Computed values

B2NP (space group C2/m)
functional: rVV10
lowest optical phonon at the zone centre (negative if imaginary): 39.18 cm⁻¹

CsCl-type CsBr
functional: SevenNet-0 (machine-learned potential)
volume: 42.5 Å³ per atom

VSnS2Se2 (space group P3m1)
functional: r2SCAN+rVV10
net magnetic moment: 0.17 μB per atom

PtCu2 (space group C2/m), (001)-plane biaxial strain: +3%, cell clamped out of plane
functional: PBE
density of states within about 0.2 eV of the Fermi level: 0.456 states/eV per atom
energy relative to the unstrained cell: 24.42 meV/atom
mean in-plane stress, positive in tension: 9.388 GPa

rhombohedral double perovskite Ba2BiTaO6
functional: PBEsol
volume: 15.6 Å³ per atom

Lu3Co3Ga8 (space group Immm)
functional: PBE
formation energy: -0.47 eV per atom

WVO4 (space group Cmmm)
functional: PBEsol
density of states within about 0.2 eV of the Fermi level: 0.500 states/eV per atom
spin polarisation near the Fermi level: 47.66 %
largest spin moment on one atom: 1.574 μB

ZnTiCO (space group R3m), +0.5% equibiaxial strain in (10-10)
functional: PBE
lattice constant a: 3.410 Å
lattice constant c: 15.31 Å
density: 4.542 g/cm³
mean distance to the nearest neighbour: 1.927 Å
shortest distance from O to its first shell of neighbours: 2.021 Å
longest distance from O to its first shell of neighbours: 2.026 Å

HfO2 (space group P3121), +3% shear strain between [11-20] and [1-100]
functional: PBEsol
energy relative to the unstrained cell: 1.074 meV/atom
shear stress: 0.469 GPa

GeSb2Se4, freestanding sheet, εyy = +2%, other strain components zero, y in-plane and ⊥ shortest lattice vector
functional: LDA
energy relative to the unstrained cell: 2.314 meV/atom
uniaxial stress, positive in tension: 1.785 N/m

ScMnNiGa2 (space group P4/nmm)
functional: PBE
largest spin moment on one atom: 2.700 μB

In2GaN3 (space group Pm)
functional: PET-OMat-S (machine-learned potential)
shear modulus (Hill average): 67.74 GPa
Young's modulus (Hill average): 173.4 GPa

Sc2RuFeO6 (space group C2/m)
functional: SevenNet-l3i5 (machine-learned potential)
lowest optical phonon at the zone centre (negative if imaginary): -248.7 cm⁻¹

BeSc2P2Te (space group P-6m2), on the lattice of BeSc2P2Se
functional: r²SCAN
lowest optical phonon at the zone centre (negative if imaginary): 71.21 cm⁻¹

VFe2 (space group P-3m1)
functional: revTPSS
net magnetic moment: 0.70 μB per atom

YAlO3 (space group R-3), +1% biaxial strain in the (0001) plane
functional: PBEsol
strain normal to the (0001) plane: -0.738 %

HgZnSeTe (space group R3m)
functional: PBE
remark: doubtful
shear modulus (Hill average): 13.84 GPa
Young's modulus (Hill average): 37.30 GPa
elastic constant C11: 57.74 GPa
elastic constant C12: 31.82 GPa
elastic constant C13: 28.39 GPa
elastic constant C33: 76.71 GPa

BaMg2Bi2 (space group P-3m1)
functional: revPBE+D3(BJ)
remark: doubtful: the cell isn't fully relaxed
calculated smallest direct gap: 0.663 eV

Al2Hf2O7 (space group C2/m)
functional: MACE-MPA-0 (machine-learned potential)
remark: without LO-TO splitting
highest zone-center phonon frequency: 881 cm⁻¹

NbMoS2Se2 (space group P-6m2), -1.5% equibiaxial strain in (0001)
functional: GFN1-xTB (tight binding)
volume: 17.1 Å³ per atom

ZrWN (space group P3m1), at the lattice parameters of ZrWC
functional: PBE
resistivity times mean free path, ρλ (in the basal plane): 12.31 10⁻¹⁶ Ω m²
resistivity times mean free path, ρλ (along c): 10.79 10⁻¹⁶ Ω m²

InGaO3 (space group R-3), +3.6% equibiaxial strain in (0001)
functional: PET-OMAD-S+D3(BJ) (machine-learned potential)
energy relative to the unstrained cell: 31.51 meV/atom
mean in-plane stress, positive in tension: 12.27 GPa

ZrMo3S8 (space group Pmm2), (010)-plane biaxial strain: +2.4%, cell clamped out of plane
functional: PBE+D3(BJ)
energy relative to the unstrained cell: 14.76 meV/atom
mean in-plane stress, positive in tension: 5.421 GPa

wolframite-type ScNbO4 (space group P2/c)
functional: SevenNet-l3i5 (machine-learned potential)
formation energy: -3.01 eV per atom

WVC2 (space group Pmm2), -0.75% equibiaxial strain in (100)
functional: revPBE
density of states within about 0.2 eV of the Fermi level: 0.751 states/eV per atom
mean Fermi velocity: 2.928 10⁵ m/s
energy relative to the unstrained cell: 2.305 meV/atom
mean in-plane stress, positive in tension: -5.095 GPa

Si2CGe (space group P3m1)
functional: LDA
density of states within about 0.4 eV of the Fermi level: 0.231 states/eV per atom

AuNi3Sn4 (space group Pmma)
functional: r²SCAN
formation energy: -0.18 eV per atom

rock-salt InN (space group Fm-3m), started as Pmmn
functional: PBE+D3
remark: doubtful: it includes the strain energy of another functional's geometry
energy relative to the zinc blende structure: 173.0 meV/atom

ZrTi3NbN5 (space group I4mm), +1.5% biaxial strain in the (001) plane
functional: LDA
density of states within about 0.2 eV of the Fermi level: 0.447 states/eV per atom

SnSi7 (space group Amm2), at 1.5 GPa
functional: GFN1-xTB (tight binding)
volume: 22.6 Å³ per atom

Zr5Ge3 (space group P6_3/mcm), under uniaxial strain of +2% in the [0001] direction
functional: PBE
volume: 20.5 Å³ per atom

MnFePd6 (space group Fm-3m), -1.5% equibiaxial strain in (001)
functional: PBEsol
remark: doubtful
spin polarisation near the Fermi level: -23.67 %